First-principles data

Hg3SSeTe (Cm) | HSE | computed band-gap energy: 0.00 eV
Au2 In2 Sb1 (P-3m1), -4.5% axial strain in the [11-20] direction | r²SCAN | computed band-gap energy: 0.00 eV
Ge1 Nb1 Ni1 (P-62m) | HSE (remark: doubtful: it includes the strain energy of another functional's geometry) | energy relative to the P4/nmm phase: 15.99 meV per atom
Bi2 Cs1 F7 (Cmmm), +0.75% axial strain in the [001] direction | DD-RSH-CAM | computed band-gap energy: 7.15 eV
Ba1 Cu2 Sr1 Zn2 (P-3m1) | GGA-PBEsol | Voigt–Reuss–Hill shear modulus: 13.18 GPa | Hill-averaged Young's modulus: 35.80 GPa | elastic stiffness coefficient c11: 68.61 GPa | elastic stiffness coefficient c12: 42.36 GPa | elastic stiffness coefficient c13: 31.38 GPa | elastic stiffness coefficient c33: 45.83 GPa
F6 K1 Na1 Ti1 (P312), +3% (10-10) biaxial strain, out-of-plane dimension fixed | GGA-PBEsol | static εr: 6.4
Nb2AgC (R-3m) | optB88-vdW | volume: 15.3 Å3/atom
Sr3AsBr3 (Pm-3m) | MS0 | volume: 35.4 Å3/atom
Ag1 Cl7 Cs2 (I4/mmm), +0.8% axial strain in the [001] direction | GGA-PBEsol | computed minimum direct band gap: 0.945 eV
Au1 La1 S1 Sr1 Te2 (Cmcm), ε_biax = -0.8% in the (001) plane | GGA-PBEsol | strain energy: 1.105 meV per atom | ⟨σ∥⟩ (tension positive): -0.804 GPa
Ba2SH2 (P-3m1) | GGA-PBEsol | volume: 24.8 Å3/atom
Al1 Ta1 Zr1 (Cmme) | PET-OMAD-S (machine-learned potential) | volume: 18.6 Å3/atom